{"compound": "CaRu2As2", "space_group": "I4/mmm", "system": "V_Ca^×, calcium chemical potential at its upper limit", "method": "DFT-r2SCAN", "unrelaxed formation energy [eV]": 3.14, "change of net moment [μB]": 0.0}
{"compound": "Pd2In", "space_group": "Pnma", "system": "V_In^×, indium chemical potential at its upper limit", "method": "DFT-r2SCAN", "unrelaxed formation energy [eV]": 2.83, "change of net moment [μB]": 0.0}